DFT results

- Ta at the Mo(110)/Ti(0001) coincidence interface, one solute atom per 1.05 nm², matched at 15:14 surface cells, rotated by 0.4°, Ti strained by 1.4% and -0.6%: r2SCAN (remark: not checked against measurements; an idealized interface, with no sites tried inside the Ti; the partner has distorted; the host has moments that may be an artifact) FS segregation energy on the Ti side of the fracture (reference: substitutional solute in bulk Mo, negative = bound) 2.61 eV
- manganese at the Σ13 (431)[1̄11] symmetric tilt boundary of body-centered cubic Mo, one solute atom per 1.01 nm²: r2SCAN (remark: not checked against measurements) segregation energy to the free surface, referenced to a substitutional solute in bulk Mo, most favourable site on either fracture surface (negative favours segregation) -0.88 eV
- interfacial Sb at coincident Mo(001)/TiN(001), one solute atom per 0.79 nm², matched at 8:9 surface cells, rotated by 45°, TiN strained by -0.7% and -0.7%: r2SCAN (remark: not checked against measurements; an idealized interface, with no sites tried inside the TiN) ΔE_seg^s, bulk Mo substitutional site → TiN fracture surface (negative if segregation is favored) -0.53 eV